Simulation summary

1. Cd3Zn5S5Se3 in Pm, P substituting for Se (next to 3 Cd and 1 Zn), 1 in 6: DFT (PBEsol) (remark: doubtful) net spin magnetisation per cell 0.102 μ_B, maximum atom-resolved spin moment 0.026 μ_B
2. InAl2P3 in P3m1, No. 156, neutral P monovacancy (VP) (site 4 of 6), 48-atom cell: AM05 (remark: doubtful: the moment doesn't fit the electron count, so bands are partly filled on this k-mesh) net spin magnetisation per cell 0.556 μ_B, maximum atom-resolved spin moment 0.059 μ_B
3. rock salt PbTe, W substituting for Pb (WPb), 1 in 16: PBEsol+U (remark: doubtful: the moment doesn't fit the electron count, so bands are partly filled on this k-mesh) net spin magnetisation per cell 3.411 μ_B, maximum atom-resolved spin moment 2.390 μ_B
4. chalcopyrite ZnSiP2 in I-42d, Ir substituting for Si, 1 in 10: TASK net spin magnetisation per cell 0.995 μ_B, maximum atom-resolved spin moment 0.399 μ_B